First-principles data

compound, space group, system, method, remark, result
tetragonal SbTeU, P4/nmm, "(1 0 0) slab, 10.6 Å thick", PBEsol, -, average nearest-neighbor distance 3.039 Å; film thickness t from the outermost nuclear positions 8.699 Å; shortest interatomic contact 2.982 Å
orthorhombic Al2Au2U, Cmme, "(1 1 0) slab, 4.3 Å thick", PBEsol, not the ground state, average nearest-neighbor distance 2.656 Å; film thickness t from the outermost nuclear positions 2.983 Å; shortest interatomic contact 2.565 Å
Nb2Pt, -, "(101) film, about 12 Å thick, with Ta for the outermost Nb", PBEsol, -, average nearest-neighbor distance 2.629 Å; vertical distance between the top and bottom atoms 10.27 Å; nearest-neighbour distance from a substitution site to the rest of the slab 2.558 Å
RbNa2AuO2, Pnnm, "(100) surface, 11.2 Å film", HSE06, -, average nearest-neighbor distance 2.203 Å; film thickness t from the outermost nuclear positions 9.453 Å; shortest interatomic contact 1.979 Å
trigonal MnO6SrTe, P312, "(11-20) slab, 10.2 Å thick", HSE06, -, average nearest-neighbor distance 1.912 Å; film thickness t from the outermost nuclear positions 9.737 Å; shortest interatomic contact 1.654 Å
PdAg4Sn, C2/m, "(010) surface, 8.5 Å film", r²SCAN, -, average nearest-neighbor distance 2.791 Å; film thickness t from the outermost nuclear positions 6.974 Å; shortest interatomic contact 2.779 Å
tetragonal ordered Sr0.5Ca0.5TiO3, I-42m, "(1 0 0) slab, 10.8 Å thick", r²SCAN, -, average nearest-neighbor distance 1.984 Å; film thickness t from the outermost nuclear positions 10.12 Å; shortest interatomic contact 1.766 Å
tetragonal CuFe2Ni3, P4/mmm, "(1 1 0) slab, 3.5 Å thick", r²SCAN, -, average nearest-neighbor distance 2.389 Å; film thickness t from the outermost nuclear positions 2.068 Å; shortest interatomic contact 2.326 Å
monoclinic SbScSe3, P21/m, "2D form, N = 2 layers", HSE06+D3, -, average nearest-neighbor distance 2.667 Å; vertical distance between the top and bottom atoms 16.44 Å; average layer-to-layer distance 9.839 Å
rhombohedral Ni2PdPt, R-3m, "(11-20) slab, 4.0 Å thick", r²SCAN, -, average nearest-neighbor distance 2.436 Å; film thickness t from the outermost nuclear positions 2.737 Å; shortest interatomic contact 2.200 Å
USbAsO6, Cm, "sheet, 2 layers", r²SCAN+D3(BJ), -, average nearest-neighbor distance 1.852 Å; vertical distance between the top and bottom atoms 8.126 Å; average layer-to-layer distance 4.870 Å
RbMgSb, P4/nmm, "(100) surface, 21.8 Å film", HSE06, -, average nearest-neighbor distance 3.149 Å; film thickness t from the outermost nuclear positions 19.88 Å; shortest interatomic contact 2.767 Å
Cs2TaF2Br4, C2/m, "(110) surface, 18.3 Å film", r²SCAN, -, average nearest-neighbor distance 2.521 Å; film thickness t from the outermost nuclear positions 15.88 Å; shortest interatomic contact 1.911 Å
orthorhombic IrSi, -, "(1 1 0) slab, 7.0 Å thick", r²SCAN, -, average nearest-neighbor distance 2.346 Å; film thickness t from the outermost nuclear positions 6.243 Å; shortest interatomic contact 2.301 Å
orthorhombic ordered Mg0.5Zn0.5O, Pna21, "(1 0 0) slab, 14.1 Å thick", r²SCAN, -, average nearest-neighbor distance 1.929 Å; film thickness t from the outermost nuclear positions 12.16 Å; shortest interatomic contact 1.852 Å
AuPd3Sn, -, "(001) thin film, roughly 9 angstroms thick, using the ordered phase's crystallographic axes, outermost tin atoms replaced by antimony", PBEsol, -, average nearest-neighbor distance 2.702 Å; vertical distance between the top and bottom atoms 7.143 Å; nearest-neighbour distance from a substitution site to the rest of the slab 2.695 Å